First-principles data

With r2SCAN meta-GGA, we obtain for Hf2C in R-3m a V/N of 16.3 Å³/atom.

With MACE-MPA-0 (machine-learned potential), we obtain for Rb2PdH2 in I4/mmm a V/N of 23.9 Å³/atom.